Computed values

Within PBE, rhombohedral BaO6Ti3 (R32) is found to have a calculated Eg of 0.00 eV.